We ran PET-OMat-S (machine-learned potential) on Au1 P1 Sr1 [P-6m2] (remark: without LO-TO splitting) and found that its top zone-centre optical mode is 199 cm⁻¹. When Ca1 N2 Si1 [P4/nmm] is calculated with PBEsol (remark: without LO-TO splitting), the top zone-centre optical mode is 957 cm⁻¹. When Hf2VRu [P4/mmm] is calculated with MACE-MPA-0 (machine-learned potential) (remark: not the ground state; without LO-TO splitting), the top zone-centre optical mode is 189 cm⁻¹. When CsRb3Cd4O2Te4 [P1] is calculated with SevenNet-l3i5 (machine-learned potential) (remark: without LO-TO splitting), the top zone-centre optical mode is 514 cm⁻¹. When BaLa2O2 [I4/mmm] is calculated with PBEsol (remark: without LO-TO splitting), the top zone-centre optical mode is 367 cm⁻¹. We ran MACE-MPA-0 (machine-learned potential) on ScAgLiAl [F-43m] (remark: without LO-TO splitting) and found that its top zone-centre optical mode is 360 cm⁻¹. When MgHg2SeTe2 [Immm] is calculated with SevenNet-0 (machine-learned potential) (remark: without LO-TO splitting), the top zone-centre optical mode is 175 cm⁻¹. When F3 H6 Ni1 O3 [R3m] is calculated with PET-OMat-S (machine-learned potential) (remark: without LO-TO splitting), the top zone-centre optical mode is 3125 cm⁻¹. We ran PET-OMAD-S (machine-learned potential) on Al1 Au1 Cu2 [P21/m] (remark: without LO-TO splitting) and found that its top zone-centre optical mode is 290 cm⁻¹. When high-pressure UO3 (+3.6% shear strain between [100] and [010]) is calculated with r2SCAN (remark: without LO-TO splitting), the top zone-centre optical mode is 799 cm⁻¹. When Ag1 Al3 Ni2 [P3m1] is calculated with EAM (force field) (remark: doubtful: it relaxed to a cell whose proportions differ from the given one's by over 8%; without LO-TO splitting), the top zone-centre optical mode is 295 cm⁻¹. When As1 Rh4 Zn3 [I4/mmm] is calculated with PBEsol (remark: without LO-TO splitting), the top zone-centre optical mode is 255 cm⁻¹. We ran PET-OMat-S (machine-learned potential) on B4 Hf1 N4 Ti7 [Cm] (remark: without LO-TO splitting) and found that its top zone-centre optical mode is 759 cm⁻¹. We ran PET-OMat-S (machine-learned potential) on Mn4AgC2As [P-6m2] (remark: without LO-TO splitting) and found that its top zone-centre optical mode is 582 cm⁻¹. We ran SevenNet-l3i5 (machine-learned potential) on Ge2 Se1 Te2 [Cmc21] (remark: doubtful: it relaxed to a cell whose proportions differ from the given one's by over 8%; without LO-TO splitting) and found that its top zone-centre optical mode is 180 cm⁻¹. We ran MACE-MPA-0 (machine-learned potential) on LiCu2SbSe4 [I-42m] (remark: without LO-TO splitting) and found that its top zone-centre optical mode is 314 cm⁻¹. We ran LDA on Hf1 Ir1 Li1 Sn1 [F-43m] (remark: without LO-TO splitting) and found that its top zone-centre optical mode is 391 cm⁻¹. We ran r2SCAN on Na2 O4 U1 [I4/mmm] (remark: without LO-TO splitting) and found that its top zone-centre optical mode is 738 cm⁻¹. We ran MACE-MPA-0 (machine-learned potential) on NbCo2Cu [I4/mmm] (remark: without LO-TO splitting) and found that its top zone-centre optical mode is 238 cm⁻¹. We ran MACE-MPA-0+D3(BJ) (machine-learned potential) on Cd1 Hg1 Se6 Zn4 [P3m1] (remark: without LO-TO splitting) and found that its top zone-centre optical mode is 229 cm⁻¹. We ran PET-OMat-S (machine-learned potential) on F3 Fe1 H6 O3 [R3m] (remark: not the ground state; doubtful: it relaxed to a cell whose proportions differ from the given one's by over 8%; without LO-TO splitting) and found that its top zone-centre optical mode is 3215 cm⁻¹. When C12H4I4Te2S4 [P-1] is calculated with rVV10 (remark: without LO-TO splitting), the top zone-centre optical mode is 3131 cm⁻¹. We ran LDA on Cd3 Se2 Te2 Zn1 [R3m] (remark: without LO-TO splitting) and found that its top zone-centre optical mode is 212 cm⁻¹. We ran PET-OMat-S (machine-learned potential) on YIn4 [P21/m] (remark: without LO-TO splitting) and found that its top zone-centre optical mode is 144 cm⁻¹.